Relaxed structures from a DFT study of Hf(NH3)Cp2Cl2 adsorbed on Hf/N-terminated HfN(100)

They can include metastable forms and reference structures, such as a clean host or a free molecule. Learned potentials proposed many of the starting structures, and made any amorphous part.

A slab (C10Cl2H13Hf61N61), relaxed in rev-vdW-DF2 with the first 60 atoms held:
147
Lattice="13.205 0 0 -6.2141 11.6514 0 0 0 27.5" pbc="T T F"
N 0.01 0 6
Hf 8.166 0.388 6
N 3.117 0.777 6
Hf 11.273 1.165 6
N 6.224 1.554 6
Hf 1.175 1.942 6
N 9.331 2.33 6
Hf 4.282 2.719 6
N -0.767 3.107 6
Hf 7.389 3.495 6
N 2.34 3.884 6
Hf 10.496 4.272 6
N 5.447 4.661 6
Hf 0.398 5.049 6
N 8.554 5.437 6
Hf 3.505 5.826 6
N -1.544 6.214 6
Hf 6.613 6.603 6
N 1.563 6.991 6
Hf -3.485 7.379 6
N 4.671 7.768 6
Hf -0.378 8.156 6
N 7.778 8.544 6
Hf 2.729 8.933 6
N -2.32 9.321 6
Hf 5.836 9.71 6
N 0.787 10.098 6
Hf -4.262 10.486 6
N 3.894 10.875 6
Hf -1.155 11.263 6
Hf 0.01 0 8.265
N 8.166 0.388 8.265
Hf 3.117 0.777 8.265
N 11.273 1.165 8.265
Hf 6.224 1.554 8.265
N 1.175 1.942 8.265
Hf 9.331 2.33 8.265
N 4.282 2.719 8.265
Hf -0.767 3.107 8.265
N 7.389 3.495 8.265
Hf 2.34 3.884 8.265
N 10.496 4.272 8.265
Hf 5.447 4.661 8.265
N 0.398 5.049 8.265
Hf 8.554 5.437 8.265
N 3.505 5.826 8.265
Hf -1.544 6.214 8.265
N 6.613 6.603 8.265
Hf 1.563 6.991 8.265
N -3.485 7.379 8.265
Hf 4.671 7.768 8.265
N -0.378 8.156 8.265
Hf 7.778 8.544 8.265
N 2.729 8.933 8.265
Hf -2.32 9.321 8.265
N 5.836 9.71 8.265
Hf 0.787 10.098 8.265
N -4.262 10.486 8.265
Hf 3.894 10.875 8.265
N -1.155 11.263 8.265
Hf 8.184 0.382 10.524
Hf 11.282 1.153 10.54
Hf 1.156 1.939 10.541
Hf 4.282 2.72 10.529
Hf 7.39 3.497 10.533
Hf 10.509 4.263 10.525
Hf 0.392 5.034 10.53
Hf 3.508 5.822 10.527
Hf 6.611 6.602 10.528
Hf -3.483 7.38 10.531
Hf -0.378 8.158 10.528
Hf 2.739 8.949 10.513
Hf 5.828 9.732 10.531
Hf -4.271 10.494 10.527
Hf -1.154 11.263 10.532
N 3.111 0.78 10.579
N 6.233 1.55 10.571
N 9.337 2.325 10.585
N -0.775 3.1 10.562
N 2.336 3.878 10.577
N 5.448 4.661 10.563
N 8.56 5.435 10.568
N -1.543 6.212 10.566
N 1.567 6.993 10.575
N 4.672 7.777 10.575
N 7.772 8.551 10.574
N -2.324 9.324 10.568
N 0.793 10.099 10.571
N 3.897 10.878 10.611
N -6.205 11.65 10.592
Hf 3.129 0.775 12.73
Hf 6.22 1.558 12.718
Hf 9.333 2.34 12.739
Hf 2.358 3.89 12.728
Hf 5.452 4.66 12.721
Hf 8.552 5.44 12.716
Hf -1.546 6.218 12.716
Hf 1.56 6.985 12.714
Hf 4.673 7.757 12.716
Hf 7.783 8.538 12.716
Hf -2.315 9.321 12.717
Hf 0.783 10.1 12.717
N 8.158 0.396 12.799
N 11.272 1.151 12.793
N 1.187 1.942 12.828
Hf -0.764 3.135 12.805
N 10.485 4.283 12.815
N 0.404 5.061 12.839
N 2.72 8.913 12.768
N 5.835 9.697 12.806
N -4.252 10.478 12.819
Hf -6.194 11.646 12.832
N 4.289 2.72 12.856
N 7.394 3.495 12.862
N 3.507 5.831 12.856
N 6.613 6.606 12.862
N -3.484 7.381 12.862
N -0.371 8.156 12.859
Hf 3.881 10.861 12.92
N -1.148 11.264 12.864
H -0.048 2.36 14.872
H 10.565 1.492 15.222
C -0.887 3.01 15.224
Cl 3.589 10.656 15.374
Cl -6.052 11.522 15.488
C 11.079 2.324 15.702
H 1.995 2.735 15.823
H 0.23 4.775 16.18
C -0.555 4.025 16.258
H 2.319 1.233 16.391
N 1.878 2.131 16.651
C 10.642 3.035 16.854
Hf -0.405 1.839 17.18
C -1.634 4.046 17.178
H 2.439 2.552 17.395
H 9.75 2.796 17.431
H -1.702 4.704 18.044
H 7.025 10.514 18.291
H 4.567 11.574 18.564
C 6.803 11.49 18.715
C 11.717 0.411 18.823
H 1.838 0.631 19.179
C 0.759 0.779 19.163
C 11.877 1.721 19.383
C 0.072 1.968 19.565
H 11.074 2.394 19.666
H 0.515 2.844 20.033

A slab (C10Cl2H13Hf61N61), relaxed in rev-vdW-DF2 with the first 60 atoms held:
147
Lattice="13.205 0 0 -6.2141 11.6514 0 0 0 27.5" pbc="T T F"
N 0.01 0 6
Hf 8.166 0.388 6
N 3.117 0.777 6
Hf 11.273 1.165 6
N 6.224 1.554 6
Hf 1.175 1.942 6
N 9.331 2.33 6
Hf 4.282 2.719 6
N -0.767 3.107 6
Hf 7.389 3.495 6
N 2.34 3.884 6
Hf 10.496 4.272 6
N 5.447 4.661 6
Hf 0.398 5.049 6
N 8.554 5.437 6
Hf 3.505 5.826 6
N -1.544 6.214 6
Hf 6.613 6.603 6
N 1.563 6.991 6
Hf -3.485 7.379 6
N 4.671 7.768 6
Hf -0.378 8.156 6
N 7.778 8.544 6
Hf 2.729 8.933 6
N -2.32 9.321 6
Hf 5.836 9.71 6
N 0.787 10.098 6
Hf -4.262 10.486 6
N 3.894 10.875 6
Hf -1.155 11.263 6
Hf 0.01 0 8.265
N 8.166 0.388 8.265
Hf 3.117 0.777 8.265
N 11.273 1.165 8.265
Hf 6.224 1.554 8.265
N 1.175 1.942 8.265
Hf 9.331 2.33 8.265
N 4.282 2.719 8.265
Hf -0.767 3.107 8.265
N 7.389 3.495 8.265
Hf 2.34 3.884 8.265
N 10.496 4.272 8.265
Hf 5.447 4.661 8.265
N 0.398 5.049 8.265
Hf 8.554 5.437 8.265
N 3.505 5.826 8.265
Hf -1.544 6.214 8.265
N 6.613 6.603 8.265
Hf 1.563 6.991 8.265
N -3.485 7.379 8.265
Hf 4.671 7.768 8.265
N -0.378 8.156 8.265
Hf 7.778 8.544 8.265
N 2.729 8.933 8.265
Hf -2.32 9.321 8.265
N 5.836 9.71 8.265
Hf 0.787 10.098 8.265
N -4.262 10.486 8.265
Hf 3.894 10.875 8.265
N -1.155 11.263 8.265
Hf 8.162 0.391 10.534
Hf 11.273 1.168 10.531
Hf 1.188 1.936 10.534
Hf 4.279 2.699 10.54
Hf 7.388 3.49 10.537
Hf 10.502 4.285 10.541
Hf 0.388 5.053 10.537
Hf 3.506 5.822 10.531
Hf 6.61 6.598 10.531
Hf -3.469 7.386 10.526
Hf -0.398 8.159 10.52
Hf 2.731 8.934 10.532
Hf 5.829 9.71 10.529
Hf -4.245 10.494 10.52
Hf -1.176 11.26 10.491
N 3.117 0.768 10.595
N 6.221 1.546 10.593
N 9.331 2.334 10.573
N -0.764 3.107 10.575
N 2.34 3.882 10.579
N 5.444 4.648 10.573
N 8.556 5.443 10.57
N -1.543 6.22 10.59
N 1.557 6.996 10.57
N 4.671 7.764 10.563
N 7.784 8.548 10.579
N -2.32 9.329 10.577
N 0.78 10.095 10.576
N 3.89 10.88 10.567
N -6.199 11.65 10.574
N -1.131 11.266 12.639
Hf -0.001 0.003 12.716
Hf 9.332 2.333 12.724
Hf -0.77 3.112 12.723
Hf 2.337 3.883 12.728
Hf 5.449 4.662 12.723
Hf 8.553 5.434 12.718
Hf 1.573 6.991 12.712
Hf 4.666 7.767 12.717
Hf 7.76 8.538 12.717
Hf 0.786 10.107 12.74
Hf 3.893 10.87 12.721
N 8.174 0.387 12.844
Hf 6.223 1.528 12.781
N 4.279 2.717 12.847
Hf -1.538 6.233 12.812
N -3.495 7.397 12.822
N -0.376 8.165 12.767
N -4.29 10.475 12.792
Hf 3.13 0.766 12.876
N 11.272 1.169 12.861
N 1.179 1.932 12.87
N 7.387 3.492 12.867
N 10.495 4.277 12.861
N 0.403 5.053 12.854
N 3.505 5.822 12.861
N 6.612 6.599 12.86
N 2.724 8.931 12.868
Hf -2.336 9.331 12.867
N 5.834 9.71 12.86
H 0.205 9.499 14.898
C -2.012 10.123 15.044
C -2.491 11.605 15.113
C -0.519 10.19 15.422
C 4.9 0.744 15.462
Cl -1.456 6.733 15.511
C -0.169 11.628 15.519
H 2.783 0.161 15.656
H 7.049 0.348 15.743
H 4.87 1.818 15.675
H -2.628 9.444 15.729
H 1.499 7.089 16.347
H 1.991 9.668 16.986
Hf -1.063 8.752 17.068
C 1.137 7.611 17.232
H -2.474 11.12 17.498
C 1.384 8.97 17.557
H -0.946 11.526 17.924
N -1.654 10.789 18.024
C 0.317 7.045 18.249
Cl -3.206 8.261 18.172
H -0.069 6.029 18.266
C 0.703 9.243 18.774
H -1.934 10.698 19.004
C 0.049 8.055 19.202
H 0.704 10.195 19.3
H -0.575 7.948 20.085

A slab (C10Cl2H13Hf61N61), relaxed in rev-vdW-DF2 with the first 60 atoms held:
147
Lattice="13.205 0 0 -6.2141 11.6514 0 0 0 27.5" pbc="T T F"
N 0.01 0 6
Hf 8.166 0.388 6
N 3.117 0.777 6
Hf 11.273 1.165 6
N 6.224 1.554 6
Hf 1.175 1.942 6
N 9.331 2.33 6
Hf 4.282 2.719 6
N -0.767 3.107 6
Hf 7.389 3.495 6
N 2.34 3.884 6
Hf 10.496 4.272 6
N 5.447 4.661 6
Hf 0.398 5.049 6
N 8.554 5.437 6
Hf 3.505 5.826 6
N -1.544 6.214 6
Hf 6.613 6.603 6
N 1.563 6.991 6
Hf -3.485 7.379 6
N 4.671 7.768 6
Hf -0.378 8.156 6
N 7.778 8.544 6
Hf 2.729 8.933 6
N -2.32 9.321 6
Hf 5.836 9.71 6
N 0.787 10.098 6
Hf -4.262 10.486 6
N 3.894 10.875 6
Hf -1.155 11.263 6
Hf 0.01 0 8.265
N 8.166 0.388 8.265
Hf 3.117 0.777 8.265
N 11.273 1.165 8.265
Hf 6.224 1.554 8.265
N 1.175 1.942 8.265
Hf 9.331 2.33 8.265
N 4.282 2.719 8.265
Hf -0.767 3.107 8.265
N 7.389 3.495 8.265
Hf 2.34 3.884 8.265
N 10.496 4.272 8.265
Hf 5.447 4.661 8.265
N 0.398 5.049 8.265
Hf 8.554 5.437 8.265
N 3.505 5.826 8.265
Hf -1.544 6.214 8.265
N 6.613 6.603 8.265
Hf 1.563 6.991 8.265
N -3.485 7.379 8.265
Hf 4.671 7.768 8.265
N -0.378 8.156 8.265
Hf 7.778 8.544 8.265
N 2.729 8.933 8.265
Hf -2.32 9.321 8.265
N 5.836 9.71 8.265
Hf 0.787 10.098 8.265
N -4.262 10.486 8.265
Hf 3.894 10.875 8.265
N -1.155 11.263 8.265
Hf 8.185 0.382 10.524
Hf 11.282 1.153 10.54
Hf 1.156 1.939 10.541
Hf 4.282 2.72 10.529
Hf 7.39 3.496 10.533
Hf 10.509 4.262 10.524
Hf 0.392 5.034 10.53
Hf 3.508 5.822 10.527
Hf 6.611 6.602 10.528
Hf -3.484 7.38 10.531
Hf -0.379 8.158 10.528
Hf 2.739 8.949 10.513
Hf 5.828 9.732 10.531
Hf -4.271 10.494 10.527
Hf -1.154 11.263 10.532
N 3.111 0.78 10.578
N 6.233 1.55 10.571
N 9.337 2.325 10.585
N -0.775 3.1 10.561
N 2.336 3.878 10.577
N 5.448 4.661 10.563
N 8.56 5.435 10.569
N -1.543 6.212 10.565
N 1.567 6.993 10.575
N 4.672 7.777 10.575
N 7.772 8.551 10.574
N -2.324 9.325 10.568
N 0.793 10.099 10.571
N 3.897 10.878 10.611
N -6.205 11.65 10.593
Hf 3.128 0.775 12.73
Hf 6.22 1.558 12.718
Hf 9.333 2.339 12.74
Hf 2.358 3.89 12.727
Hf 5.452 4.66 12.72
Hf 8.552 5.44 12.716
Hf -1.547 6.218 12.715
Hf 1.56 6.984 12.714
Hf 4.673 7.757 12.715
Hf 7.783 8.538 12.716
Hf -2.315 9.321 12.717
Hf 0.783 10.1 12.717
N 8.158 0.396 12.799
N 11.272 1.151 12.791
N 1.186 1.942 12.829
Hf -0.764 3.136 12.806
N 10.484 4.284 12.812
N 0.404 5.061 12.839
N 2.72 8.912 12.768
N 5.835 9.697 12.806
N -4.252 10.478 12.82
Hf -6.195 11.647 12.833
N 4.289 2.72 12.856
N 7.394 3.495 12.862
N 3.507 5.831 12.856
N 6.613 6.606 12.862
N -3.484 7.381 12.862
N -0.372 8.156 12.859
Hf 3.881 10.861 12.92
N -1.149 11.264 12.864
H -0.062 2.359 14.882
H 10.551 1.487 15.212
C -0.905 3.012 15.219
Cl 3.586 10.651 15.373
Cl -6.06 11.526 15.49
C 11.059 2.322 15.693
H 1.972 2.759 15.836
H 0.199 4.784 16.179
C -0.582 4.029 16.255
H 2.294 1.249 16.385
N 1.854 2.144 16.655
C 10.614 3.033 16.842
Hf -0.43 1.846 17.177
C -1.667 4.048 17.169
H 2.414 2.555 17.406
H 9.72 2.792 17.415
H -1.741 4.706 18.034
H 6.964 10.516 18.293
H 4.523 11.609 18.581
C 6.758 11.496 18.716
C 11.682 0.434 18.833
H 1.807 0.612 19.161
C 0.731 0.774 19.153
C 11.862 1.743 19.387
C 0.061 1.973 19.558
H 11.07 2.428 19.673
H 0.519 2.844 20.021

A slab (C10Cl2H13Hf61N61), relaxed in rev-vdW-DF2 with the first 60 atoms held:
147
Lattice="13.205 0 0 -6.2141 11.6514 0 0 0 27.5" pbc="T T F"
N 0.01 0 6
Hf 8.166 0.388 6
N 3.117 0.777 6
Hf 11.273 1.165 6
N 6.224 1.554 6
Hf 1.175 1.942 6
N 9.331 2.33 6
Hf 4.282 2.719 6
N -0.767 3.107 6
Hf 7.389 3.495 6
N 2.34 3.884 6
Hf 10.496 4.272 6
N 5.447 4.661 6
Hf 0.398 5.049 6
N 8.554 5.437 6
Hf 3.505 5.826 6
N -1.544 6.214 6
Hf 6.613 6.603 6
N 1.563 6.991 6
Hf -3.485 7.379 6
N 4.671 7.768 6
Hf -0.378 8.156 6
N 7.778 8.544 6
Hf 2.729 8.933 6
N -2.32 9.321 6
Hf 5.836 9.71 6
N 0.787 10.098 6
Hf -4.262 10.486 6
N 3.894 10.875 6
Hf -1.155 11.263 6
Hf 0.01 0 8.265
N 8.166 0.388 8.265
Hf 3.117 0.777 8.265
N 11.273 1.165 8.265
Hf 6.224 1.554 8.265
N 1.175 1.942 8.265
Hf 9.331 2.33 8.265
N 4.282 2.719 8.265
Hf -0.767 3.107 8.265
N 7.389 3.495 8.265
Hf 2.34 3.884 8.265
N 10.496 4.272 8.265
Hf 5.447 4.661 8.265
N 0.398 5.049 8.265
Hf 8.554 5.437 8.265
N 3.505 5.826 8.265
Hf -1.544 6.214 8.265
N 6.613 6.603 8.265
Hf 1.563 6.991 8.265
N -3.485 7.379 8.265
Hf 4.671 7.768 8.265
N -0.378 8.156 8.265
Hf 7.778 8.544 8.265
N 2.729 8.933 8.265
Hf -2.32 9.321 8.265
N 5.836 9.71 8.265
Hf 0.787 10.098 8.265
N -4.262 10.486 8.265
Hf 3.894 10.875 8.265
N -1.155 11.263 8.265
Hf 8.159 0.376 10.539
Hf 11.269 1.165 10.53
Hf 1.173 1.948 10.529
Hf 4.287 2.723 10.529
Hf 7.389 3.492 10.529
Hf 10.506 4.275 10.534
Hf 0.394 5.051 10.524
Hf 3.51 5.827 10.534
Hf 6.623 6.621 10.535
Hf -3.482 7.393 10.522
Hf -0.392 8.165 10.519
Hf 2.72 8.939 10.535
Hf 5.849 9.7 10.536
Hf -4.262 10.465 10.508
Hf -1.152 11.245 10.527
N 3.117 0.77 10.577
N 6.22 1.546 10.572
N 9.327 2.328 10.568
N -0.766 3.108 10.564
N 2.341 3.887 10.565
N 5.457 4.668 10.568
N 8.562 5.444 10.578
N -1.544 6.22 10.604
N 1.559 6.993 10.574
N 4.67 7.772 10.576
N 7.79 8.546 10.595
N -2.33 9.319 10.568
N 0.782 10.091 10.589
N 3.896 10.871 10.573
N -6.201 11.65 10.575
Hf 0.006 0.012 12.718
Hf 3.116 0.793 12.717
Hf 6.227 1.556 12.721
Hf 9.333 2.324 12.718
Hf -0.766 3.102 12.716
Hf 2.347 3.887 12.714
Hf 5.446 4.658 12.72
Hf 8.556 5.422 12.715
Hf 1.571 6.986 12.719
N -3.476 7.334 12.742
Hf 4.67 7.765 12.726
N -4.276 10.533 12.736
Hf 3.89 10.876 12.721
N 0.411 5.042 12.819
Hf -1.516 6.202 12.81
N -0.392 8.151 12.761
N 2.73 8.927 12.847
Hf -2.33 9.335 12.825
Hf 0.775 10.083 12.815
N -1.169 11.266 12.822
N 8.163 0.384 12.858
N 11.269 1.164 12.865
N 1.178 1.943 12.858
N 4.287 2.72 12.862
N 7.389 3.493 12.858
N 10.5 4.27 12.858
N 3.51 5.827 12.866
N 6.626 6.607 12.86
Hf 7.777 8.565 12.893
N 5.844 9.714 12.866
C -3.068 9.088 15.02
H -2.385 8.192 15.114
C -4.554 8.676 15.14
H 8.445 7.592 15.286
Cl 0.482 9.702 15.479
Cl -0.858 6.462 15.568
H -2.306 11.143 15.623
C -2.836 10.241 15.99
C -5.091 9.57 16.171
H 7.076 9.538 16.515
C -4.161 10.464 16.619
H -3.994 7.502 16.884
Hf -1.472 8.751 16.917
H -2.857 6.309 17.073
H -4.365 11.283 17.313
N -3.156 7.224 17.429
H 0.649 10.871 18.003
H -3.433 7.118 18.406
C -0.063 10.182 18.448
H -1.925 11.416 18.583
H 1.151 8.312 18.668
C -1.421 10.466 18.73
C 0.203 8.83 18.795
C -0.994 8.268 19.302
C -2.001 9.279 19.257
H -3.038 9.176 19.57
H -1.114 7.25 19.668
